Calculations on La2MgPt3Zn4 (space group #115) with r²SCAN yield a resistivity times mean free path along worst axis of 30.2 ×10⁻¹⁶ Ω m². With r²SCAN, we obtain for Ba2Pt9Al16 (space group #71) a reflectance (450 nm) of 42 %, a reflectance (550 nm) of 50 %, a reflectance (633 nm) of 60 % and a reflectance (650 nm) of 61 %. With r²SCAN, we obtain for NdCo4B (space group #191) an interband ε2 (3 eV) of 16 and an interband ε2 (5 eV) of 7.3. With r²SCAN+rVV10, we obtain for AuRhF6 (space group #12) an electron effective mass of 1.30 m_e. Calculations on KGaCl4 (space group Pnma) with r²SCAN+rVV10 yield a mean Bader basin volume (K) of 22.8 Å³, a mean Bader basin volume (Ga) of 10.6 Å³ and a mean Bader basin volume (Cl) of 33.9 Å³. Calculations on BiN2F5 (space group #71) with r²SCAN+rVV10 yield a formation energy of -1.47 eV/atom. Calculations on RbTlB2Cl8 (space group #147) with r²SCAN+rVV10 yield a volume of 26.6 Å³/atom. Calculations on Rh4SnAs3 (space group #6) with r²SCAN yield a colour CIELAB (L*) of 76, a colour CIELAB (a*) of 0.00, a colour CIELAB (b*) of 3 and a colour CIELAB (C*) of 3.